[DFT (r2SCAN)] amorphous phase of InGaZnO₄ (3 K/ps quench), O atom (bonded to 1 In and 2 Ga; 3.63 Å from the defect) at interstitial H (charge -1; as H on metal; nearest metals Ga at 1.6 Å, Zn at 2.0 Å, Ga at 2.7 Å, Ga at 2.8 Å and Zn at 3.0 Å) (remark: not checked against measurements; a learned potential made the glass; usually not the lowest form at this charge; without the cell's charged background, about 0.2 eV higher per unit of positive charge; with the core hole its sign may differ): initial-state O 1s binding-energy shift (relative to its element's mean in the defect-free film) = -0.25 eV, initial-state O 1s binding-energy shift (relative to the same atom without the defect) = -0.17 eV